Simulation summary

Q: What does OFR2 give for Sb<sub>Ge</sub> in tetragonal Ge4 Ta1 Zr5 [P4/m] (sublattice concentration 1/12)?
A: The DOS within ~0.4 eV of E<sub>F</sub> is 0.615 states/eV per atom.